Calculated properties

The reaction Cl* + H* → HCl(g) (recombinative desorption) at neighbouring atoms of two dimers in one row (Si-Cl and Si-H) on otherwise clean Si0.25Ge0.75(001)-2×1 (2.51 nm² cell) was studied in rev-vdW-DF2//r²SCAN+rVV10 (remark: r2SCAN+rVV10 missed its lab check on barriers; one random arrangement of the alloy; the saddle may be that of another motion), where its activation barrier equals 2.16 eV, its activation energy of the reverse reaction starting from the adsorbed products equals 0.04 eV and its effective energy barrier including the desorption step (largest climb from any state to any later state) equals 2.41 eV.

gaseous AlCl2(NEtMe) (name: dichloro(ethylmethylamido)aluminium) was studied in ωB97M-V//ωB97X-D3(BJ), where its cation energy change on optimisation from the neutral molecule's geometry equals -0.43 eV.

Within GGA-PBEsol, the band of the Si-H stretch of SiH2 bonded to Ge and Si (one mode per cell) at the reacting site after the step Si2H6(g) → Si2H5* + H* (at the two atoms of one dimer (bare Si and bare Ge)) on adsorbate-free Si(001)-(2x1) (2.4 nm² cell) (remark: not checked against measurements; the product may have lower forms) is found to have an IR intensity per cell from the dynamic dipole normal to the surface of 9.6 km/mol.

An O atom (bonded to 1 In, 1 Ga and 1 Zn; 2.79 Å from the defect) at an O vacancy holding one H (charge +1; as H on metal; the missing O was bonded to 2 Ga and 1 Zn; nearest metals Ga at 1.8 Å, Ga at 2.0 Å, Zn at 2.7 Å, Zn at 2.9 Å and Zn at 3.2 Å) in amorphous phase of InGaZnO4 (3 K/ps quench) was studied in r²SCAN (remark: not checked against measurements; a learned potential made the glass; without the cell's charged background, about 0.2 eV higher per unit of positive charge; with the core hole its sign may differ), where its initial-state chemical shift of the O 1s binding energy from its mean in the defect-free film equals -0.21 eV and its initial-state oxygen 1s core-electron binding energy minus that of the same atom without the defect equals 0.14 eV.

Within r²SCAN with semicore states, an O atom (bonded to 1 In, 1 Ga and 1 Zn at 1.80 to 2.06 Å) in amorphous phase of In-Ga-Zn-O with 1:3:6 cation stoichiometry (defect-free, quenched sample 3) (remark: such values missed their lab check; a learned potential made the glass) is found to have a ¹⁷O quadrupolar coupling constant C_Q of 4.40 MHz.

Within harmonic transition-state theory on optB88-vdW//rev-vdW-DF2, the reaction Ru(EtCp)(dmpd)* → Ru(dmpd)* + (EtCp)* on Ru(0001) precovered with 7.5 O per nm² (1.59 nm² cell, dmpd: 2,4-dimethylpentadienyl) (remark: the same calculation in rev-vdW-DF2 missed its lab check on clean surfaces' barriers; any barrier to entering the layer is left out; DFT didn't follow the whole path; may be too fast, as any rise to the separated fragments isn't counted) is found to have a base-10 logarithm of the reaction probability per incident gas molecule at 300 °C, if not blocked by the layer of -2.9.

gaseous Ga(OH) (name: hydroxogallium) was studied in binary-encounter-Bethe (BEB) theory on Hartree-Fock orbitals with an ωB97M-V threshold (remark: not checked against measurements), where its maximum of the total ionization cross section σ_ion(E) for electron collisions equals 4.91 Å² and its electron kinetic energy at the ionisation cross-section peak (E_peak) equals 81 eV.

an isolated pair of neutral Mg and Au atoms (lowest electronic state found, relative to the separate atoms) was studied in scalar-relativistic CCSD(T) (remark: not checked against measurements), where its interaction energy at a separation of 0.6 Å equals 784.4 eV, its interaction energy at a separation of 0.7 Å equals 464.6 eV, its interaction energy at a separation of 0.8 Å equals 288.0 eV, its interaction energy at a separation of 0.9 Å equals 183.7 eV, its interaction energy at a separation of 1 Å equals 119.3 eV and its interaction energy at a separation of 1.1 Å equals 77.17 eV.

SiI3OCH3 adsorbed on Si-terminated NbSi2(10-12) was studied in optB88-vdW//rev-vdW-DF2 (remark: the same calculation in rev-vdW-DF2 missed its lab check on binding energies), where its harmonic free energy of adsorption at 10 Pa and 200 °C equals 0.54 eV, its harmonic free energy of adsorption at 10 Pa and 300 °C equals 0.83 eV and its harmonic free energy of adsorption at 10 Pa and 400 °C equals 1.11 eV.

Within harmonic transition-state theory on RPBE//rev-vdW-DF2, the reaction CHNH2* → NH2* + CH* on Hf/N-terminated HfN(100) (remark: the program warned about an electronic state) is found to have a log10 k_f(200 °C) in s⁻¹ of 3.2, a log10 k_f(300 °C) in s⁻¹ of 4.9, a log10 k_f(400 °C) in s⁻¹ of 6.1 and a log10 of the backward rate constant in site⁻¹ s⁻¹ at 300 °C and unit coverages of 0.0.

(dimethylamino)trimethylsilane adsorbed on (0001)-oriented 4H-SiC whose topmost Si atoms each carry one OH (0.98 nm² cell) was studied in HSE06-D3(BJ)//r²SCAN+rVV10 (remark: not checked against measurements; on the hexagonally stacked one of this polytype's two terraces), where its non-dissociative adsorption energy (negative if bound) equals -0.63 eV.

Within r²SCAN+rVV10, one N2 molecule in glassy Si2N2O (at one cell's bottleneck, in a ring of 5 Si, 4 N and 1 O atoms, centred 1.04 Å from the nearest atom of the undisturbed glass, closest contact N to O 2.19 Å) (remark: a learned potential made the glass; for the intact gas, which may also react with the glass) is found to have a diffusion jump length λ of 6.2 angstrom, a largest net atomic displacement in the glass network on barrier crossing of 0.5 angstrom, an E_TS − E(shallower site) for that single hop at coarser settings of 4.10 eV and a barrier height of that single hop above the lower of its two minima, at coarser numerical settings of 4.75 eV.